r2SCAN molecular dynamics predicts that one impact of a neutral 25 eV He atom on clean W(100) surface (normal incidence, impact parameters 1.46 and 1.59 Å to two top-layer W atoms, slab at 0 K, depth measured from the topmost host atom, positive inward) (remark: one trajectory, not a mean) has a depth of the projectile (at 12.5 fs) of 0.70 Å, a depth of the projectile (at 15.7 fs) of 1.19 Å, a depth of the projectile (at 34.3 fs) of 2.88 Å, a depth of the projectile (at 44.2 fs) of 3.88 Å, a depth of the projectile (at 52.7 fs) of 2.30 Å and a depth of the projectile (at 78.7 fs) of -0.40 Å.